Computed values

compound, system, functional, remark, polar ejection angle θ of NH3(ClH) at the moment of escape [deg], parallel kinetic energy E∥ of NH3(ClH) on clearing the surface [eV], rotation-vibration kinetic energy of the NH3(ClH) fragment as it breaks free of the surface [eV], slab kinetic energy at the moment of NH3(ClH) escape [eV], greatest atomic displacement in the substrate at the instant the recoiling NH3(ClH) escapes [Å]
"aminated monoclinic HfO2(001), with 3.8 bridging NH2 and 3.8 bridging OH per nm², then modified (added HCl: 5.7 per nm²)", "recoil ejection of NH4 from the surface, NH4 given 1.122 eV along the outward surface normal as one unit, without covalent bonds to the substrate, N 0.54 Å beneath the top atom, 1.06 nm² cell, T = 0 K, one MD run", r²SCAN molecular dynamics, "may be off, as the trajectory didn't conserve energy well", 18, 0.02, 0.15, 0.05, 0.58